- WCo8 (I4/mmm), (001) surface, 5.2 Å film: GGA-PBEsol average nearest-neighbour interatomic distance 2.427 Å, slab thickness d between the centres of the outermost atoms 3.508 Å, minimum interatomic distance 2.404 Å
- Ag2PdY3 (P-3m1, trigonal), (11-20) surface plane, 5.0 Å film: r²SCAN (remark: doubtful) density of states within about 0.2 eV of the Fermi energy 0.984 states/eV per atom
- MoHfO4 (I4_1/amd, tetragonal), Sb on the Mo site, 1 in 4: r²SCAN net spin magnetisation per cell 5 μB, maximum local spin moment 1.430 μB
- NiMo2W3 (Amm2, orthorhombic), (110) surface plane, 7.8 Å film: HSE06 calculated band gap 0.00 eV
- Pd3Pt4Fe2 (C2/m, monoclinic): SevenNet-0 (machine-learned potential) minimum optical phonon frequency ω_min at the Γ point (imaginary modes negative) 48.01 cm^-1
- Sn2Ag4Se5 (C2/m, monoclinic), Ga on the Sn site, 1 in 6: GGA-PBEsol density of states within about 0.4 eV of the Fermi energy 0.435 states/eV per atom
- SnSi5C2Ge4 (P3m1), neutral Ge vacancy (site 3 of 4), 36-atom cell, from the pure elements: r²SCAN E_form 2.36 eV
- TiNiSi (P-62m), (10-10) surface, 5.2 Å film: BEEF-vdW density of states within about 0.2 eV of the Fermi energy 1.204 states/eV per atom